Simulation summary

| compound | symmetry | case | theory | remark | result | measured |
|---|---|---|---|---|---|---|
| Al2Fe4TiHf | P4/mmm | 1 + 1 superlattice | AM05 | - | density of states within about 0.4 eV of the Fermi level 0.964 states/eV per atom; spin polarisation near the Fermi level -50.57 %; largest spin moment on one atom 0.556 μB | - |
| CuCoMo2 | Pmm2 | - | hybrid DFT (HSE06) | - | density of states within about 0.4 eV of the Fermi level 0.560 states/eV per atom | - |
| Hf3Zr3GeBi2 | P3 | 2 + 2 superlattice | DFT (PBEsol) | - | density of states within about 0.4 eV of the Fermi level 0.716 states/eV per atom | - |
| WVO4 | P2_1/m | 4 + 4 superlattice | hybrid DFT (HSE06) | doubtful: the cells may differ in a second way, such as a distortion that only some of them made, so their differences needn't come from the stated change | density of states within about 0.4 eV of the Fermi level 0.132 states/eV per atom | - |
| InMn3Cr2 | P4/mmm | - | hybrid DFT (HSE06) | - | density of states within about 0.4 eV of the Fermi level 0.310 states/eV per atom | - |
| In2Cd2AuRh | P4mm | 3 + 3 superlattice | hybrid DFT (HSE06) | - | density of states within about 0.4 eV of the Fermi level 0.374 states/eV per atom | - |
| SnIr2Ge | P-6m2 | 1 + 1 superlattice | WC | - | density of states within about 0.4 eV of the Fermi level 0.371 states/eV per atom; highest zone-centre vibration of the computed cell 191.9 cm⁻¹ | - |
| Ga2Np | P6/mmm | - | HSE12s | - | density of states within about 0.4 eV of the Fermi level 0.423 states/eV per atom; spin polarisation near the Fermi level 11.81 %; largest spin moment on one atom 3.851 μB | - |
| FeMnNi2 | P4/mmm | 1 + 1 superlattice | DFT (PBEsol) | not the ground state | density of states within about 0.4 eV of the Fermi level 1.279 states/eV per atom; spin polarisation near the Fermi level 24.98 %; shear modulus (Hill average) 110.2 GPa; Young's modulus (Hill average) 280.3 GPa; elastic constant C11 271.8 GPa; elastic constant C12 172.7 GPa | - |
| NiFeTa3 | Cmme | 2 + 2 superlattice | DFT (PBEsol) | - | density of states within about 0.4 eV of the Fermi level 0.857 states/eV per atom; spin polarisation near the Fermi level -8.28 %; largest spin moment on one atom 1.761 μB | - |
| Pt3Ti2 | Cmcm | - | vdW-DF-cx | - | density of states within about 0.4 eV of the Fermi level 0.696 states/eV per atom | - |
| delafossite CoPtO2 | - | - | DFT (PBEsol) | - | density of states within about 0.4 eV of the Fermi level 0.252 states/eV per atom | - |
| Zr6Ge2N | P-31m | - | r2SCAN+rVV10 | - | density of states within about 0.4 eV of the Fermi level 0.761 states/eV per atom | - |
| C15 lanthanum dialuminide | - | - | DFT (PBEsol) | - | density of states within about 0.4 eV of the Fermi level 0.595 states/eV per atom; shear modulus (Hill average) 48.64 GPa; Young's modulus (Hill average) 119.0 GPa; elastic constant C11 146.6 GPa; elastic constant C12 34.38 GPa; elastic constant C44 44.22 GPa | C11 144 GPa |
| IrGe | P6_3/mmc | - | DFT (r2SCAN) | - | density of states within about 0.4 eV of the Fermi level 0.339 states/eV per atom | - |
| L10 IrTa | - | - | DFT (PBEsol) | - | density of states within about 0.4 eV of the Fermi level 0.741 states/eV per atom | - |
| GaAlCo2Ir2FeHf | Pm | 2 + 2 superlattice | hybrid DFT (HSE06) | - | density of states within about 0.4 eV of the Fermi level 0.151 states/eV per atom; spin polarisation near the Fermi level 93.44 %; largest spin moment on one atom 3.451 μB | - |
| NiCoPt4 | P4/nmm | - | DFT-LDA | - | density of states within about 0.4 eV of the Fermi level 1.355 states/eV per atom; spin polarisation near the Fermi level -26.87 %; largest spin moment on one atom 1.875 μB | - |
| Zr2ScLaP4 | P2/m | 1 + 1 superlattice | rSCAN | - | density of states within about 0.4 eV of the Fermi level 0.365 states/eV per atom | - |
| Fe2KSe2 | I4/mmm | - | DFT (PBEsol) | - | density of states within about 0.4 eV of the Fermi level 0.635 states/eV per atom; spin polarisation near the Fermi level 19.46 %; largest spin moment on one atom 2.716 μB | - |
| RhIrMoTa | Pmmm | - | DFT (r2SCAN) | - | density of states within about 0.4 eV of the Fermi level 0.724 states/eV per atom | - |
| AgInAu8La2 | P-4m2 | 2 + 2 superlattice | WC | - | density of states within about 0.4 eV of the Fermi level 0.426 states/eV per atom | - |
| AuBaP | I-4m2 | - | hybrid DFT (HSE06) | - | density of states within about 0.4 eV of the Fermi level 0.163 states/eV per atom | - |
| HfPtNi4 | F-43m | - | DFT (r2SCAN) | - | density of states within about 0.4 eV of the Fermi level 0.948 states/eV per atom | - |
| Ni6PtMn | P4/mmm | 1 + 1 superlattice | DFT (PBEsol) | - | density of states within about 0.4 eV of the Fermi level 1.462 states/eV per atom; spin polarisation near the Fermi level -19.53 %; largest spin moment on one atom 3.094 μB; magnetocrystalline anisotropy (positive for an easy axis) -0.355 meV/atom; magnetocrystalline anisotropy per volume (positive for an easy axis) -5.062 MJ/m³; orbital moment of the most magnetic element 0.006 μB | - |
| Zr4CuP | P4/mcc | - | DFT-LDA | - | density of states within about 0.4 eV of the Fermi level 0.940 states/eV per atom | - |
| MgAlY6C2 | P4/mmm | 1 + 1 superlattice | hybrid DFT (HSE06) | - | density of states within about 0.4 eV of the Fermi level 0.439 states/eV per atom | - |
| SnInTi6 | P2_1/m | 2 + 2 superlattice | DFT (PBEsol) | - | density of states within about 0.4 eV of the Fermi level 1.114 states/eV per atom | - |
| Pd2B | I4/mcm | - | hybrid DFT (HSE06) | - | density of states within about 0.4 eV of the Fermi level 0.293 states/eV per atom | - |
| YGe3 | Cmcm | - | AM05 | - | density of states within about 0.4 eV of the Fermi level 0.329 states/eV per atom | - |
| HfWS4 | Cmm2 | - | r2SCAN+rVV10 | - | density of states within about 0.4 eV of the Fermi level 0.486 states/eV per atom | - |
| AlB2-type YB2 | P6/mmm | - | LDA (VWN) | - | density of states within about 0.4 eV of the Fermi level 0.350 states/eV per atom | - |